DFT results

Mg2La2Pd (I4/mmm), (001) in-plane biaxial strain of +3%, no out-of-plane cell relaxation by PET-MAD-S 1.6 (machine-learned potential) (remark: without LO-TO splitting) -> ω_max(Γ) 198 cm-1